formula	space group	case	functional	calculated minimum direct band gap [eV]
NaLaSbI	P4/mmm, tetragonal	-	HSE	0.336
ordered In0.5Al0.5Sb	P-4m2, tetragonal	(110) in-plane biaxial strain of -1%	GGA-PBEsol	0.513